crystal; space group; system; method; remark; specific surface energy [J/m2]
Ti3Ni5; P4/mmm; (110) surface, 10.8 Å film; r2SCAN+rVV10; -; 2.27
ScGe3; Cmcm; (001) surface, 3.8 Å film; DFT-LDA; doubtful: it includes the strain energy of another functional's geometry; 1.12
PdNi2B; Cmcm, no. 63; (001) surface, 6.6 Å thin film; optB88-vdW; doubtful: it includes the strain energy of another functional's geometry; 2.26
Ta5W4; I4/mmm; (110) surface, 6.8 Å film; EAM (force field); -; 2.15
VPd11; Cmmm, no. 65; (010) surface, 17.4 Å thin film; HSEsol; doubtful: it includes the strain energy of another functional's geometry; 1.73
Cu2InAlS2Se2; C2, no. 5; (100) surface, 5.5 Å thin film; DFT-LDA; doubtful: it includes the strain energy of another functional's geometry; 0.90
Eu2PBr; R-3m, no. 166; (10-10) surface, 4.9 Å thin film; DFT (PBEsol); -; 0.81
Hf2ZrCo3; P4/mmm, no. 123; (110) surface, 6.6 Å thin film; PET-OMat-S (machine-learned potential); -; 1.54
V3SiC; Cmcm; (110) surface, 8.6 Å film; DFT (r2SCAN); -; 3.05
Mg2SSe; Pmmn; (010) surface, 5.3 Å film; DFT (PBEsol); -; 0.39
Ta2WGe6; C222, no. 21; (001) surface, 13.4 Å thin film; rev-vdW-DF2; doubtful: it includes the strain energy of another functional's geometry; 1.63
NaAlSi; P4/nmm, no. 129; (100) surface, 6.2 Å thin film; DFT-LDA; -; 0.83
Mg6In8Ga; R-3, no. 148; (0001) surface, 12.2 Å thin film; DFT-LDA; doubtful: it includes the strain energy of another functional's geometry; 0.53
La2PtSe; R-3m; (11-20) surface, 12.4 Å film; BEEF-vdW; doubtful: it includes the strain energy of another functional's geometry; 0.90
Ta2NbWRu2; Cmmm; (100) surface, 6.7 Å film; PET-OMAD-S (machine-learned potential); -; 2.70
YInV2O8; I-4m2, no. 119; (100) surface, 3.5 Å thin film; HISS; doubtful: it includes the strain energy of another functional's geometry; 0.69
KGdS2; R-3m, no. 166; (11-20) surface, 6.1 Å thin film; SevenNet-0 (machine-learned potential); -; 0.73
Ca4Pt3Ag; R-3m, no. 166; (10-10) surface, 4.3 Å thin film; DFT (r2SCAN); -; 0.90
BaN3Cl; P2_1/m, no. 11; (010) surface, 6.7 Å thin film; HISS; doubtful: it includes the strain energy of another functional's geometry; 0.34
Hf2In5; P4/mbm, no. 127; (100) surface, 15.3 Å thin film; DFT (PBEsol); -; 1.35
Fe3Ge; Pm-3m; (311) surface, 4.3 Å film; MACE-MPA-0 (machine-learned potential); doubtful: the cells may differ in a second way, such as a distortion that only some of them made, so their differences needn't come from the stated change; 1.78
Zr2TiCu; P4/mmm, no. 123; (110) surface, 6.5 Å thin film; DFT (r2SCAN); -; 1.76
MgAuIn; F-43m, no. 216; (110) surface, 11.4 Å thin film; MACE-MPA-0 (machine-learned potential); -; 0.60
InBiTe; Pnma, no. 62; (010) surface, 6.7 Å thin film; vdW-DF3-opt2; doubtful: it includes the strain energy of another functional's geometry; 0.48